With r2SCAN+rVV10 shifted to the HSE06 gap, we obtain for (C4H10O2N)Cl·H2O (No. 1) a principal refractive index at 589 nm (axis inclined 48° to c) of 1.55, a refractive index at 589 nm in a direction 33° from the b axis of 1.60 and a RI at 589 nm (vibration direction 30° from a) of 1.61. With r2SCAN shifted to the HSE06 gap, we obtain for KFeNbSe3 (No. 11) an index of refraction for b-polarized light (589 nm) of 2.64, a RI at 589 nm (vibration direction 12° from a) of 2.89 and a principal refractive index at 589 nm (axis inclined 13° to c) of 3.00. Calculations on FrAgCu2Cl4 (No. 23) with r2SCAN+rVV10 shifted to the HSE06 gap yield a refractive index at 589 nm for light polarized along a of 1.82, an index of refraction for b-polarized light (589 nm) of 1.80 and a refractive index at 589 nm for light polarized along c of 1.83. With r2SCAN shifted to the HSE06 gap, we obtain for PdRuF6 (No. 163) an ordinary refractive index at 589 nm of 2.24 and a refractive index at 589 nm for light polarized along c of 2.51.